- CsCNS (Pnma), -1% biaxial strain in the (001) plane: PBE+D3(BJ) electron effective mass 0.92 m_0
- HfSnSi₂O₈ (No. 71): r²SCAN electron effective mass 0.37 m_0
- Ba₂ZrSnO₆ (No. 123), +3.6% biaxial strain parallel to (110): LAK electron effective mass 0.39 m_0
- Pb₂TiSnO₆ (No. 123): r²SCAN (remark: doubtful) electron effective mass 0.78 m_0
- MoSe₂, sheet, uniaxially strained in-plane by -1.2%, normal to a shortest lattice vector: PW91 electron effective mass 0.57 m_0
- HfPtSi (No. 216): r²SCAN electron effective mass 1.04 m_0
- KLi2AuO2 (P1): vdW-DF-C09 (remark: doubtful: it relaxed to a cell whose proportions differ from the given one's by over 8%) electron effective mass 1.05 m_0
- Mo4Se7Te (Cm), +1% uniaxial strain along [001]: rev-vdW-DF2 (remark: doubtful) electron effective mass 0.58 m_0
- Mg₃Cd₃S₅Se (No. 156), cell parameters taken from Mg₃Zn₃S₅Se: GGA-PBEsol electron effective mass 0.20 m_0
- zinc blende BP: WC electron effective mass 0.31 m_0; vs measured: electron mass 0.67 m_e (zincblende, 300 K)
- ordered Hf₀.₂₅Zr₀.₂₅Ti₀.₅O₂ (No. 89), uniaxial strain ∥ [110]: -4.5%: SCAN (remark: doubtful) electron effective mass 3.51 m_0
- CsCaH3 (Pm-3m), +2% biaxial strain in the (111) plane: GGA-PBEsol electron effective mass 0.45 m_0
- GeBiSbS4 (R3m): rev-vdW-DF2 electron effective mass 0.23 m_0
- Ag2ZnGeS4 (I-42m): GGA-PBE electron effective mass 0.12 m_0
- PtSe₂, sheet, uniaxially strained in-plane by +2.4%, normal to a shortest lattice vector: GGA-PBE electron effective mass 0.30 m_0
- GaTaC₂ (No. 186): r2SCAN+rVV10 electron effective mass 0.41 m_0
- Pb₃HfTi₂O₉ (No. 99): GGA-PBE electron effective mass 0.93 m_0
- ordered Sc₀.₈₇₅In₀.₁₂₅N (No. 12), -1% biaxial strain parallel to (010): r2SCAN+D3(BJ)-ATM electron effective mass 0.31 m_0
- K₃Cu₃As₂ (No. 166), +1.5% biaxial strain parallel to (0001): GLLB-SC (remark: doubtful: the result may have an error that comes from the set-up or the analysis) electron effective mass 0.50 m_0
- CsGeI₂Br (No. 123): SCAN electron effective mass 0.09 m_0
- HgZn₂S₂Se (No. 44): GGA-PBEsol electron effective mass 0.08 m_0
- HfTi3O8 (C222), +1.5% uniaxial strain along [100]: GFN1-xTB (tight binding) (remark: doubtful) electron effective mass 1.21 m_0
- ordered Si₀.₂₅Ge₀.₇₅O₂ (No. 156): GGA-PBE electron effective mass 0.38 m_0
- Si₃GeN₄SeO (No. 1), -1.5% biaxial strain parallel to (100): GGA-PBEsol electron effective mass 0.64 m_0
- InGaZnO4 (R3m), +1.5% biaxial strain in the (0001) plane, other dimensions held: GGA-PBE electron effective mass 0.17 m_0; vs measured: unstrained InGaZnO4 (amorphous): electron mass 0.34 m_e
- ordered Sn₀.₅Ge₀.₅Se, sheet, in-plane strain: +2%, biaxial: revTPSS (remark: doubtful) electron effective mass 0.19 m_0
- Ga₂Si₂O₇ (No. 227), 6 GPa: r²SCAN electron effective mass 0.32 m_0
- ordered In₀.₅Al₀.₂₅Ga₀.₂₅S₀.₂₅Se₀.₇₅ (No. 156), uniaxial strain ∥ [11̄00]: +0.8%: DFT-LDA electron effective mass 0.11 m_0
- YInGa₂O₆ (No. 164), +3% (0001) biaxial strain, out-of-plane dimension fixed: GGA-PBEsol electron effective mass 0.27 m_0
- ZrHf3O8 (Immm), on the lattice of ZrTi3O8: r²SCAN electron effective mass 0.72 m_0
- beta-Zr₂N₂S, +0.75% shear deformation between [11̄00] and [112̄0]: GGA-PBEsol electron effective mass 0.42 m_0
- CSiO4 (F-43m): r²SCAN electron effective mass 0.64 m_0